IrPS (No. 198) / r²SCAN / field gradient Vzz (Ir): -5.56 ×10²¹ V/m² / field gradient's asymmetry (Ir): 0.00 / quadrupole coupling size (Ir): 110 MHz / highest NQR line (Ir): 54.8 MHz